FeGa2(PO4)3 (C2)
functional: r²SCAN+U
remark: without LO-TO splitting
highest optical phonon frequency at Γ: 1182 cm⁻¹

MnV3S8 (P63mc)
functional: r²SCAN
remark: without LO-TO splitting
highest optical phonon frequency at Γ: 424 cm⁻¹

Ca3Sb2Te2S4 (R-3m)
functional: r²SCAN+rVV10
remark: without LO-TO splitting
highest optical phonon frequency at Γ: 317 cm⁻¹

HgZnTe2 (Pna21)
functional: r²SCAN+rVV10
remark: without LO-TO splitting
highest optical phonon frequency at Γ: 183 cm⁻¹